Computed values

Q: What does r2SCAN give for a neutral Na vacancy (V_Na) (site 4 of 4) in Fe1 Na4 O3 (No. 9) (simulation box of 32 atoms) (remark: doubtful: the run may have ended in a false, metastable or unconverged electronic or spin state)?
A: The net magnetic moment of the simulation cell (spin only) is 15 μ_B.